First-principles data

According to r2SCAN+rVV10, a (100)-oriented surface of Cs3HTe2 (P2_1/c) has a surface energy of 0.24 J/m2.
At the r2SCAN meta-GGA level, a (100)-oriented surface of Mn5Co6Ge (Immm) shows a surface energy of 2.32 J/m2.
At the r2SCAN+rVV10 level, a (010)-oriented surface of YTe3 (Cmcm) shows a surface energy of 0.18 J/m2.
At the r2SCAN meta-GGA level, a (013)-oriented surface of ScReAl (Imma) shows a surface energy of 2.05 J/m2.
At the r2SCAN meta-GGA level, a (21-30)-oriented surface of wurtzite ZnSe (P6_3mc) shows a surface energy of 0.38 J/m2. Experiment gives ZnSe (F-43m) a surface energy of 0.6 J/m² ((110) face, fracture energy, fracture experiments).
At the r2SCAN meta-GGA level, the (011) surface of Al2GeO5 (Pnnm) shows a surface energy of 0.85 J/m2.
At the r2SCAN+rVV10 level, a (211)-oriented surface of Ba2In2O5 (Ima2) shows a surface energy of 1.19 J/m2.
According to r2SCAN+rVV10, a (001)-oriented surface of MgHgSn2P4 (I-4) has a surface energy of 0.85 J/m2.
At the r2SCAN meta-GGA level, a (131)-oriented surface of Hf3Zr6N (Cmc2_1) shows a surface energy of 2.10 J/m2.
At the r2SCAN+rVV10 level, the (110) surface of LiScSb (P4/nmm) shows a surface energy of 0.78 J/m2.
At the r2SCAN meta-GGA level, a (31-1)-oriented surface of Cu5Ge2Se7 (C2) shows a surface energy of 0.47 J/m2.
At the r2SCAN meta-GGA level, a (011)-oriented surface of CaLaGa3OS6 (P2_1) shows a surface energy of 0.68 J/m2.
At the DFT (PBEsol) level, a (210)-oriented surface of HfMoGe (Pnma) shows a surface energy of 2.10 J/m2.
According to r2SCAN meta-GGA, a (201)-oriented surface of LaB2C2 (P4/mbm) has a surface energy of 1.52 J/m2.
According to r2SCAN meta-GGA, a (131)-oriented surface of Hf3B3C (Cmcm) has a surface energy of 2.45 J/m2.
According to r2SCAN meta-GGA, the (10-10) surface of kagome FeSn (P6/mmm) has a surface energy of 1.02 J/m2.